| Compound | Space group | System | measured | Theory | Remark | Theoretical energy gap [eV] |
|---|---|---|---|---|---|---|
| rock-salt AgCl | Fm-3m | (110) surface, 3.9 Å film | bulk AgCl (rock-salt, Fm-3m): band gap 3.3 eV (indirect) | DFT-PBEsol | - | 1.73 |
| beta-Nb2C | P-31m, trigonal | - | NbC0.5 (alloy, orthorhombic): band gap 0 eV (a metal, no gap) | DFT-PBE | - | 0.00 |
| Hg3Zn2SeTe4 | Cm | (010) surface, 4.5 Å film | - | DFT (r2SCAN) | - | 1.84 |
| TiO2 | Pnma, orthorhombic | - | TiO2 (TiO2(B)): band gap 3.0 eV (n-type) | hybrid DFT (HSE06) | - | 4.48 |
| ordered BeSe0.5S0.5 | P-4m2, tetragonal | - | - | GW (G0W0 from PBE) | - | 3.61 |
| Ba2Ge(0 1 0) slab | Pnma, orthorhombic | 10.9 Å thick layer | - | DFT-PBE | doubtful: the gap is so narrow that the bands may be crossed or inverted | 0.06 |
| ordered HgS0.2Se0.4Te0.4(11-20) slab | R3m, rhombohedral | 9.0 Å thick layer | - | DFT-PBE | - | 0.65 |
| MnSi2(1 0 1) slab | I4/mcm, tetragonal | 5.4 Å thick layer | - | DFT (r2SCAN) | doubtful | 0.00 |
| ScCu2InO4(0 1 0) slab | C2/m, monoclinic | 8.1 Å thick layer | - | MS2 | - | 0.76 |
| Cu3Al2 | - | film with its surfaces parallel to the (001) planes, approximately 10 Å in thickness, {103}-oriented with respect to the parent tetragonal axes | - | DFT-PBEsol | - | 0.00 |
| CuH | P63mc, hexagonal | - | - | PBE+D3 | - | 0.64 |
| beta-Si3N4 | P63/m, hexagonal | - | Si3N4 (amorphous): band gap 5.0 eV (stoichiometric) | hybrid DFT (HSE06) | - | 5.76 |
| IrCo2(1 0 0) slab | Immm, orthorhombic | 3.9 Å thick layer | - | PW91 | doubtful | 0.00 |
| ordered Ga0.5Al1.5BAs3 | P31m, trigonal | - | - | DFT-PBEsol | - | 0.53 |
| ordered Hf0.5Zr0.5O2 | Pmmn, orthorhombic | - | - | HSE06@PBE | - | 6.29 |
| Zn6P3I2Br | P31m, trigonal | - | - | DFT (r2SCAN) | - | 0.92 |
| Zr2VC3 | Immm, orthorhombic | - | - | DFT-PBE | - | 0.00 |
| ordered Ge0.75Si0.25(11-20) slab | P3m1, trigonal | 5.9 Å film with H-terminated surfaces | - | hybrid DFT (HSE06) | - | 2.71 |
| Mg6SeTe5(10-10) slab | P-3m1, trigonal | 7.1 Å thick layer | - | revPBE | - | 1.13 |
| gamma TiAl(1 0 1) slab | - | 9.2 Å thick layer | bulk TiAl (phase not stated): band gap 0 eV (metallic, no gap) | DFT (LDA) | - | 0.00 |
| Ca3Hg2 | P4/mbm, tetragonal | - | - | DFT-PBEsol | - | 0.00 |
| ordered Cs0.75K0.25 | Fm-3m, cubic | - | - | SCAN | - | 0.00 |
| Rh2O3 | R-3c | (0001) surface, 18.7 Å film | bulk Rh2O3 (I, R-3c): band gap 1.4 eV | PBEsol0 | - | 2.64 |
| cubic AlN | F-43m, cubic | - | band gap 5.34 eV (zincblende) | HSE06@PBE | - | 4.59 |